Simulation summary

1. Sc2Fe3Pt [P6_3/mmc]: r2SCAN reflectance (450 nm) 48 %, reflectance (550 nm) 51 %, reflectance (633 nm) 60 %, reflectance (650 nm) 61 %
2. PtCu2Au [Fm-3m]: r2SCAN reflectance (450 nm) 52 %, reflectance (550 nm) 60 %, reflectance (633 nm) 65 %, reflectance (650 nm) 65 %
3. Ba4MgSn3O12 [Im-3m]: r2SCAN reflectance (450 nm) 8 %, reflectance (550 nm) 5 %, reflectance (633 nm) 4 %, reflectance (650 nm) 3 %
4. Ce2TiReN6 [P2_1/c]: r2SCAN reflectance (450 nm) 44 %, reflectance (550 nm) 47 %, reflectance (633 nm) 47 %, reflectance (650 nm) 47 %
5. Ca2Pd5Ga4 [Fmmm]: r2SCAN reflectance (450 nm) 52 %, reflectance (550 nm) 61 %, reflectance (633 nm) 63 %, reflectance (650 nm) 63 %
6. BaCa2Ag2Sn2 [R-3m]: r2SCAN reflectance (450 nm) 48 %, reflectance (550 nm) 49 %, reflectance (633 nm) 49 %, reflectance (650 nm) 49 %
7. IrAl4Ge [I41/amd]: r2SCAN reflectance (450 nm) 49 %, reflectance (550 nm) 47 %, reflectance (633 nm) 42 %, reflectance (650 nm) 41 %
8. Sr2InBi4 [I4/mmm]: r2SCAN+rVV10 reflectance (450 nm) 68 %, reflectance (550 nm) 70 %, reflectance (633 nm) 73 %, reflectance (650 nm) 73 %
9. YPd2Sn [P63/mmc]: r2SCAN reflectance (450 nm) 35 %, reflectance (550 nm) 25 %, reflectance (633 nm) 61 %, reflectance (650 nm) 64 %
10. HfTiCuZn [F-43m]: r2SCAN reflectance (450 nm) 43 %, reflectance (550 nm) 41 %, reflectance (633 nm) 49 %, reflectance (650 nm) 51 %
11. Tm3Ni6Al2 [Im-3m]: r2SCAN reflectance (450 nm) 54 %, reflectance (550 nm) 66 %, reflectance (633 nm) 67 %, reflectance (650 nm) 65 %
12. Sc2RhZn [Fm-3m]: r2SCAN reflectance (450 nm) 37 %, reflectance (550 nm) 30 %, reflectance (633 nm) 38 %, reflectance (650 nm) 40 %
13. SrNiBi2 [P4/nmm]: r2SCAN+rVV10 reflectance (450 nm) 43 %, reflectance (550 nm) 50 %, reflectance (633 nm) 60 %, reflectance (650 nm) 61 %
14. Ti2NbP2 [P4/mbm]: r2SCAN reflectance (450 nm) 46 %, reflectance (550 nm) 49 %, reflectance (633 nm) 52 %, reflectance (650 nm) 53 %
15. Ir4Zn2GaGe [P4/mmm]: r2SCAN reflectance (450 nm) 48 %, reflectance (550 nm) 47 %, reflectance (633 nm) 48 %, reflectance (650 nm) 49 %
16. Pt2CuGe [Cmcm]: r2SCAN reflectance (450 nm) 51 %, reflectance (550 nm) 58 %, reflectance (633 nm) 60 %, reflectance (650 nm) 60 %
17. Sc6Zn5Ge [Cmmm]: r2SCAN reflectance (450 nm) 47 %, reflectance (550 nm) 52 %, reflectance (633 nm) 55 %, reflectance (650 nm) 55 %
18. Ta2RhSe6 [C2/m]: r2SCAN+rVV10 reflectance (450 nm) 36 %, reflectance (550 nm) 35 %, reflectance (633 nm) 35 %, reflectance (650 nm) 36 %
19. Nb2Fe3Al [P63/mmc]: r2SCAN reflectance (450 nm) 56 %, reflectance (550 nm) 56 %, reflectance (633 nm) 59 %, reflectance (650 nm) 59 %
20. Ni6B2P [Immm]: r2SCAN reflectance (450 nm) 51 %, reflectance (550 nm) 54 %, reflectance (633 nm) 54 %, reflectance (650 nm) 55 %
21. Pd4InSn [C2/m]: r2SCAN reflectance (450 nm) 43 %, reflectance (550 nm) 54 %, reflectance (633 nm) 61 %, reflectance (650 nm) 63 %
22. Ti2Ni-type Hf2Rh: r2SCAN reflectance (450 nm) 52 %, reflectance (550 nm) 47 %, reflectance (633 nm) 51 %, reflectance (650 nm) 52 %
23. Ni2IrGa [P4/mmm]: r2SCAN reflectance (450 nm) 58 %, reflectance (550 nm) 59 %, reflectance (633 nm) 56 %, reflectance (650 nm) 57 %
24. perovskite CaPdH3 [Pm-3m]: r2SCAN reflectance (450 nm) 22 %, reflectance (550 nm) 24 %, reflectance (633 nm) 64 %, reflectance (650 nm) 75 %
25. Ca2NiAu3Al4 [P-4m2]: r2SCAN reflectance (450 nm) 62 %, reflectance (550 nm) 60 %, reflectance (633 nm) 63 %, reflectance (650 nm) 64 %
26. Ca3Pd8Sb [R3m]: r2SCAN reflectance (450 nm) 49 %, reflectance (550 nm) 51 %, reflectance (633 nm) 58 %, reflectance (650 nm) 59 %
27. La6P2TeSe3 [C2/m]: r2SCAN+rVV10 reflectance (450 nm) 25 %, reflectance (550 nm) 16 %, reflectance (633 nm) 8 %, reflectance (650 nm) 8 %
28. CaAu2Al5 [Immm]: r2SCAN reflectance (450 nm) 63 %, reflectance (550 nm) 61 %, reflectance (633 nm) 58 %, reflectance (650 nm) 58 %
29. Sc2Pd2GaAl3 [Cm]: r2SCAN reflectance (450 nm) 48 %, reflectance (550 nm) 54 %, reflectance (633 nm) 56 %, reflectance (650 nm) 56 %
30. ZrRuAl [Cmcm]: r2SCAN reflectance (450 nm) 48 %, reflectance (550 nm) 50 %, reflectance (633 nm) 47 %, reflectance (650 nm) 47 %
31. VAl8 [I4/mmm]: r2SCAN reflectance (450 nm) 74 %, reflectance (550 nm) 72 %, reflectance (633 nm) 74 %, reflectance (650 nm) 74 %
32. Pt8GaAl2 [Immm]: r2SCAN reflectance (450 nm) 57 %, reflectance (550 nm) 61 %, reflectance (633 nm) 61 %, reflectance (650 nm) 61 %